AlCu4 [P-3m1], (10-11) surface, 9.0 Å thick
functional: HSE12s
remark: doubtful: it includes the strain energy of another functional's geometry
surface energy per unit area: 1.27 J/m^2

GaNbO4 [P2/c], (001) surface, 4.9 Å film
functional: TM
remark: doubtful: it includes the strain energy of another functional's geometry
surface energy per unit area: 1.30 J/m^2

ZrGe [Cmcm], (010) surface, 20.1 Å film
functional: HSE06
remark: doubtful: it includes the strain energy of another functional's geometry
surface energy per unit area: 1.56 J/m^2

Rh2Si [Pnma], (010) surface, 7.8 Å thick
functional: r²SCAN
surface energy per unit area: 2.18 J/m^2

InAu2 [Cmc2_1], (100) surface, 8.8 Å thick
functional: r²SCAN
remark: doubtful: it includes the strain energy of another functional's geometry
surface energy per unit area: 0.61 J/m^2

famatinite-type In0.25Ga0.75N, (100) surface, 6.9 Å thick
functional: PBEsol
remark: doubtful: the cell isn't fully relaxed
surface energy per unit area: 2.40 J/m^2

AgSbS2 [Pnma], (100) surface, 12.4 Å thick
functional: PBEsol
surface energy per unit area: 0.36 J/m^2

Al4Ti2Y [I4/mmm], (100) surface, 10.3 Å thick
functional: r²SCAN
surface energy per unit area: 1.81 J/m^2

NaK2SbO4 [I-4], (100) surface, 15.3 Å thick
functional: r²SCAN
remark: doubtful: it includes the strain energy of another functional's geometry
surface energy per unit area: 0.37 J/m^2

Ag2CaLi2As2 [R-3m], (10-11) surface, 11.2 Å thick
functional: HSE06
remark: doubtful: it includes the strain energy of another functional's geometry
surface energy per unit area: 0.81 J/m^2

RuTi2Si2 [P4/mbm], (100) surface, 9.2 Å thick
functional: r²SCAN
surface energy per unit area: 2.40 J/m^2

PdBaSi [P2_13], (001) surface, 13.3 Å thick
functional: MACE-MPA-0 (machine-learned potential)
surface energy per unit area: 0.79 J/m^2